Calculated properties

| Formula | Space group | Case | Method | Remark | Result |
|---|---|---|---|---|---|
| Si(110) with adsorbed H covering the rest of the surface | - | band of the Si-H stretch of SiH bonded to three Si (2 modes per cell) at the reacting site before the step BH3(g) → BH2* + H* (at two bonded surface atoms (bare Si and bare Si)), in-plane cell area of 1.3 nm² | rev-vdW-DF2 | - | average length of the stretching bonds 1.509 Å |
| reaction H2* → 2 H* on Ru(0001) precovered with 1.3 cymene per nm² | - | 1.59 nm² cell, cymene: p-cymene | rev-vdW-DF2 | - | length of the breaking H-H bond at the TS 1.11 Å; magnitude of the TS imaginary frequency with the slab atoms held fixed 644 cm-1; transition-state net Bader charge of the adsorbate -0.14 e |
| Hf0.5Zr0.5O2:Al,F (antipolar Pbca, Al = 3.12% of cations, F = 1.56% of anions) | - | relaxed lattice parameters and positions (zero stress), one Zr16Hf15AlO63F SQS, no configurational averaging | r²SCAN+rVV10 | - | ECN of O 3.4; average length of bonds to O 2.131 Å; ECN of F 2.7; average length of bonds to F 2.235 Å |
| an extra Ag atom in amorphous Ti42Si8N50 | - | relaxed from the largest voids, mean over sites | PBEsol on r²SCAN geometries | the same calculation in r2SCAN missed its lab check; a learned potential made the glass; the glass settled further at some sites; single hops understate the barrier to diffusion | activation energy of the lowest-barrier elementary jump 1.90 eV; solution energy at the transition state of the lowest-barrier hop (bulk Ag reference) 2.70 eV |
| free-standing (01-11) film of 6 cation layers cut from hexagonal (P-3m1) La2O3 | - | 3.9 × 3.9 × 6.1 Å cell setting, 2×1 lateral supercell, uptake of 5 HF per 55 Å² of each surface | PBEsol on r²SCAN+rVV10 geometries | not checked against measurements; sensitive to the arrangement of H | magnitude of the vacuum-level step across the film 0.00 eV |
| gas-phase reaction [Mg(nPr)2]2 → 2 Mg(nPr)2 | - | - | a collision-limit estimate on r²SCAN-D4//PBE0-D3(BJ) | not checked against measurements | log10 of an upper bound on the high-pressure rate constant in s⁻¹ at 200 °C 6.0; log10 of an upper bound on the high-pressure rate constant in s⁻¹ at 300 °C 8.4; log10 of an upper bound on the high-pressure rate constant in s⁻¹ at 400 °C 10.2 |
| TiN(100) (clean surface) | - | O atom (bonded to O, and to Ti of the surface; one of 2 alike) of intact adsorbed O2, coverage 0.86 × 10¹⁴ cm⁻² | RPBE ΔSCF on r²SCAN+rVV10 geometries | not checked against measurements | oxygen 1s core-electron binding energy shift (ΔCEBE) from O bonded to 2 H in gaseous H2O, after addition of the work function of the surface without adsorbate -6.19 eV |
| the gas-phase abstraction SiBr4 + SiH3 → SiBr3 + SiH3Br | - | - | ωB97M-V//ωB97X-D3(BJ) | - | reaction enthalpy ΔH_r (298 K) -17.5 kJ mol⁻¹; ΔG_rxn (100 °C, 1 bar) -26.7 kJ mol⁻¹; ΔG_rxn (200 °C, 1 bar) -29.3 kJ mol⁻¹; ΔG_rxn (300 °C, 1 bar) -31.9 kJ mol⁻¹; ΔG_rxn (400 °C, 1 bar) -34.5 kJ mol⁻¹ |
| tetragonal yttrium dicarbide | - | r2SCAN lattice parameters and atomic positions | HSE06 + Boltzmann transport with a constant mean free path | the same calculation in r2SCAN missed its lab check | Hall carrier density at 295 K from the absolute value of the average Hall coefficient 2.58 ×10²² cm⁻³; μ_H(295 K) per nm of mean free path 2.26 cm²/(V s) |
| quartz (silicon(IV) oxide) | P3221 | C-for-O substitution adjacent to F at an interstitial site, charge -1, atom: Si with 3 O at 1.64 to 1.66 Å and 1 C at 1.74 Å, 1.7 Å from the defect | r2SCAN | - | Si Bader charge q (ground state) 3.10 e; Bader charge difference Δq of Si (defective minus pristine crystal) -0.13 e |
| coherent epitaxial Zn film on Cu(100) | - | - | rev-vdW-DF2 | the same calculation in r2SCAN+rVV10 missed its lab check on wetting | layer 1 addition energy per atom, relative to the equilibrium bulk metal (negative: wets) -0.33 eV; energy per atom to add ML 2, referenced to strain-free bulk metal 0.04 eV; energy per atom to add ML 3, referenced to strain-free bulk metal 0.07 eV; difference in surface energy between the 1 ML-covered and clean substrate, film atoms referenced to the bulk metal -0.80 J m⁻²; per-atom atomization energy of the first adsorbed monolayer, to free atoms and the bare substrate 1.43 eV; energy per atom to bury the first monolayer beneath the top substrate layer 0.21 eV |
| amorphous InGaZnO4 (cooled at 270 K/ps) | - | O atom (bonded to 2 In and 2 Ga; 2.66 Å from the defect) at an O vacancy holding one H (charge +1; as H on metal; the missing O was bonded to 2 In and 2 Ga; nearest metals Ga at 1.8 Å, In at 2.1 Å, Ga at 2.3 Å, In at 2.5 Å and In at 3.6 Å) | r2SCAN | not checked against measurements; a learned potential made the glass; without the cell's charged background, about 0.2 eV higher per unit of positive charge; with the core hole its sign may differ | ΔE_B(O 1s, initial state) with respect to the pristine-film O average 0.65 eV; initial-state O 1s core-level binding energy shift relative to the same atom in the defect-free structure 0.36 eV |